Computed values

MACE-MPA-0 (machine-learned potential) predicts that tetragonal CoV5Si2 [P-4m2] (uniaxial strain ε = +3.6% along [110]) has an E_strain of 11.78 meV/atom and a uniaxial tensile stress (negative in compression) of 8.367 GPa.
SevenNet-0+D3(BJ) (machine-learned potential) predicts that epsilon-Bi2O3 (uniaxial strain ε = +2% along [100]) has an E_strain of 0.618 meV/atom and a uniaxial tensile stress (negative in compression) of 0.548 GPa.
SevenNet-0 (machine-learned potential) predicts that orthorhombic NiCo5 [Cmmm] (uniaxial strain ε = -0.8% along [100]) has an E_strain of 0.230 meV/atom and a uniaxial tensile stress (negative in compression) of -0.827 GPa.
PBEsol predicts that orthorhombic Ti2CaBaO6 [Pmm2] (-1.2% (100) biaxial strain) has an E_strain of 2.716 meV/atom and an average in-plane stress (tensile positive) of -3.178 GPa.
LAK predicts that cubic HgTe [F-43m] (-3% (110) biaxial strain) has an E_strain of 13.03 meV/atom and an average in-plane stress (tensile positive) of -1.848 GPa.
PBEsol predicts that Cd2GeSiN4 [I-42m] (+3% biaxial strain in the (001) plane, other dimensions held) has an E_strain of 23.35 meV/atom and an average in-plane stress (tensile positive) of 10.01 GPa.
PBEsol predicts that orthorhombic CdCu2GeS2Te2 [Fmm2] (uniaxial strain ε = -0.75% along [001]) has an E_strain of 0.185 meV/atom and a uniaxial tensile stress (negative in compression) of -0.295 GPa.
mBEEF predicts that zinc-blende HgSe [F-43m] (+4.5% shear strain between [001] and [110]) has an E_strain of 4.525 meV/atom and a shear stress of 1.084 GPa.
SOGGA gives trigonal Zn5Hg3S5Se3 [P3m1] (+0.5% (0001) biaxial strain) an E_strain of 0.297 meV/atom and an average in-plane stress (tensile positive) of 0.530 GPa.
EAM (force field) gives orthorhombic Co2FeTi2 [Immm] (uniaxial strain ε = -2% along [001]) an E_strain of 2.504 meV/atom and a uniaxial tensile stress (negative in compression) of -2.789 GPa.
MACE-MPA-0 (machine-learned potential) gives rhombohedral Zn3Hg2S2Te3 [R3m] (uniaxial strain ε = +3% along [1-100]) an E_strain of 3.104 meV/atom and a uniaxial tensile stress (negative in compression) of 1.122 GPa.
rVV10 predicts that C3H3N7O3 [P-1] (-0.8% biaxial strain in the (100) plane) has an E_strain of 0.145 meV/atom and an average in-plane stress (tensile positive) of -0.257 GPa.
PBEsol gives orthorhombic K2SiAsP [Ima2] (uniaxial strain ε = -0.8% along [001]) an E_strain of 0.190 meV/atom and a uniaxial tensile stress (negative in compression) of -0.256 GPa.
rigid-ion Morse (force field) predicts that hexagonal Gd2O3 [P-3m1] (+1% biaxial strain in the (10-10) plane) has an E_strain of -0.429 meV/atom and an average in-plane stress (tensile positive) of -0.396 GPa.
MACE-MPA-0 (machine-learned potential) predicts that GaBN2 [P3m1] (-2% biaxial strain in the (0001) plane) has an E_strain of 9.589 meV/atom and an average in-plane stress (tensile positive) of -9.138 GPa.
PBEsol predicts that rhombohedral Zr3PtS6Se2 [R-3m] (uniaxial strain ε = +1.6% along [0001]) has an E_strain of 1.120 meV/atom and a uniaxial tensile stress (negative in compression) of 1.063 GPa.